{"formula": "Au4N3F3", "sg": "C2", "xc": "r2SCAN meta-GGA", "average volume per atom [Å^3/atom]": 14.5}